Calculated properties

| Formula | Symmetry | Case | Theory | Remark | Result |
|---|---|---|---|---|---|
| AuAg2Sn intermetallic | P4/mmm | - | r2SCAN-L | - | density of states within about 0.4 eV of the Fermi energy 0.309 states/eV per atom |
| YZnIn2 intermetallic | P4/mmm | Y-site Sc (ScY), site fraction 1/8 | MACE-MPA-0 (machine-learned potential) | - | ΔE_sub 0.34 eV |
| CsGeBiBr6 | P312 | - | HSE12s | - | calculated electronic band gap 3.48 eV |
| α-magnesium sesquicarbide | - | Mg-site Ta (TaMg), site fraction 1/16 | HSE06 | doubtful: a hybrid seldom loses a moment, so this one has probably kept a false state from its start | calculated maximum bandgap in the neighbourhood of the Fermi energy 0.549 eV; calculated E_gap (HOMO-LUMO) 0.000 eV; net μ_spin per cell 0.000 μ_B; max. atomic spin moment m_s 0.000 μ_B |
| NaMg2InSe4 | I-42m | (100) surface, 12.5 Å film | r2SCAN+D3(BJ) | - | ionization potential (IP) 5.75 eV |
| V5Cr | P63/mmc | neutral V vacancy (16-fold site), 36-atom cell, V-rich | r2SCAN | - | defect formation enthalpy ΔH_f 5.42 eV |
| barium cuprate (10-10) surface | P3_121 | slab thickness = 16.3 Å | HSE06 | - | density of states within about 0.2 eV of the Fermi energy 0.243 states/eV per atom |
| WNi3 intermetallic | Pm-3n | Ni-site Pt (PtNi), 8.33% Pt doping | HSE06 | - | density of states within about 0.4 eV of the Fermi energy 0.315 states/eV per atom |
| molybdenum(VI) dichloride dioxide | Pmc2_1 | two-dimensional structure, 1-layer-thick film | HSE06 | - | calculated lowest direct band-gap energy E_dir 3.375 eV |
| Y2Ge3 | Immm | - | optB88-vdW | doubtful: it includes the strain energy of another functional's geometry | E_f -0.78 eV per atom |
| TiRh2 intermetallic | Pnma | (100) surface, slab thickness = 10.5 Å | LDA | doubtful: it includes the strain energy of another functional's geometry | γ_surf 3.04 J/m2 |
| Y2Ni4AuAs3 | P-4m2 | neutral Ni vacancy (site 2 of 3), 30-atom cell, from the pure elements | BEEF-vdW | doubtful: it includes the strain energy of another functional's geometry | defect formation enthalpy ΔH_f 0.59 eV |